| compound | symmetry | case | method | calculated bandgap [eV] |
|---|---|---|---|---|
| Ru₅Rh (10-10) surface | #155 | 8.1 Å film | HISS | 0.00 |
| Fe₆Ga₂Al (100) surface | #12 | 3.9 Å film | DFT-HSE06 | 0.00 |
| NaAlP₂Se₆ | #5 | nanosheet, 2 layers | r²SCAN+rVV10 | 2.47 |
| AgZnGaSe₃ | #1 | - | DFT (LDA) | 0.00 |
| HfIr₂In (100) surface | #139 | 4.3 Å film | r²SCAN+D3(BJ)+SOC | 0.00 |
| InTeS2 | R-3m | (11-20) surface, 5.7 Å film | DFT-PBEsol | 0.00 |
| Nb₄SeS₇ | #156 | - | r²SCAN+rVV10 | 0.00 |
| Rb₂Cd₂OSe₂ | #12 | - | DFT (LDA) | 1.11 |